First-principles data

r2SCAN+U gives Na₂SrNpF₈ (No. 119) a sizes of spin moments (with spin-orbit coupling, Np) of 2.53 μB and a net spin moment (with spin-orbit coupling) of 2.88 μB per formula unit.
r²SCAN predicts that tricopper silicide (No. 223) has a shear modulus of 37.9 GPa, a Young's modulus of 106 GPa, a Poisson ratio of 0.39, a density of 7.70 g/cm³, a hydrostatic bulk modulus of 164 GPa and a universal anisotropy index of 7.7.
r2SCAN+rVV10 gives GdTeI (No. 59) a formation energy of -1.62 eV per atom.
r²SCAN gives La2GeSi (Amm2) a reflectance (450 nm) of 42 %, a reflectance (550 nm) of 44 %, a reflectance (633 nm) of 45 % and a reflectance (650 nm) of 45 %.
r²SCAN gives DyCuSn (No. 194) a states at the Fermi level per eV per atom of its element (Dy 5d) of 0.53, a states at the Fermi level per eV per atom of its element (Cu 3d) of 0.081, a states at the Fermi level per eV per atom of its element (Sn 5s) of 0.007 and a states at the Fermi level per eV per atom of its element (Sn 5p) of 0.14.
r2SCAN+rVV10 predicts that LaRhTe (No. 216) has a bulk modulus of 97 GPa.
r²SCAN predicts that ScTiIr (No. 62) has an absorption of a small sphere in water (400 to 700 nm) of 12 μm²/μm³ and an absorption of a small sphere in water (700 to 1350 nm) of 5.6 μm²/μm³.
r2SCAN + spin-orbit coupling gives FrLaNb₂O₇ (No. 123) a valence spin splitting of 0.00 meV, a valence spin splitting coefficient α of 0.00 eV Å, a conduction spin splitting of 0.00 meV and a conduction spin splitting coefficient α of 0.00 eV Å.